Formula & Space group & Theory & net magnetization [μB/atom] \\
\hline
HfS2 & P-3m1 & r²SCAN & 0.00 \\
Rb2AgFeCl6 & C2/m & r2SCAN+rVV10 & 0.00 \\
Fe4V2O11 & P321 & r2SCAN+rVV10 & 0.00 \\
LiCa2YO4 & Fmmm & r²SCAN & 0.00 \\